DFT results

crystal, space group, case, functional, remark, result
RhNiF6, R-3, +2.4% biaxial strain in the (0001) plane, PET-OMat-S (machine-learned potential), without LO-TO splitting, highest optical phonon frequency at Γ 589 cm⁻¹
In3LiBa, I-4m2, on the lattice of BaZnIn3, GGA-PBEsol, -, electronic density of states near the Fermi level (within about 0.2 eV) 0.441 states/eV per atom